DFT results

formula; system; functional; remark; quadrupole coupling C_Q of ¹¹⁵In [MHz]
amorphous phase of InGaZnO4 (3 K/ps quench); In atom (bonded to 6 O at 2.09 to 2.37 Å), melt-quench model no. 7, without defects; LAK on r²SCAN geometries; "such values missed their lab check, which had only other elements; a learned potential made the glass"; 127